At the TASK on r2SCAN geometries level, Si_Zn-doped Zn₂SnO₄ (P₄₁₂₂) at 12.5% site fraction, 3.1×10²¹ Si/cm³ (periodic array of neutral dopants, site beside 4 O, at the undoped r2SCAN lattice, site symmetry 1, no spin-orbit coupling) (remark: not checked against measurements; the host is distorted throughout the cell) shows a calculated mean in-gap impurity-band position ⟨E_IB⟩ − E_VBM of 2.47 eV, a calculated E_bottom(in-gap impurity band) − E_V of 1.68 eV, a calculated top of the impurity band in the band gap, measured from the valence band maximum of 2.77 eV, an in-gap impurity band filling of 100 %, a projection of the in-gap impurity band onto the Si atom of 2 % and a fraction of the in-gap impurity band localized on the nearest neighbors of Si of 17 %.
At the LAK on r2SCAN geometries level, MgZnO₂:Sb (Pmc2₁, No. 26) with Sb substituting for 3.12% of the Zn (6.6×10²⁰ cm⁻³) (ordered alloy, periodic array of neutral dopants, at the undoped r2SCAN lattice, site symmetry m, no spin-orbit coupling) (remark: not checked against measurements; another form is close in energy, and other methods may prefer it) shows a calculated mean in-gap impurity-band position ⟨E_IB⟩ − E_VBM of 1.27 eV, a calculated E_bottom(in-gap impurity band) − E_V of 1.18 eV, a calculated top of the impurity band in the band gap, measured from the valence band maximum of 1.30 eV, an in-gap impurity band filling of 100 %, a projection of the in-gap impurity band onto the Sb atom of 30 % and a fraction of the in-gap impurity band localized on the nearest neighbors of Sb of 56 %.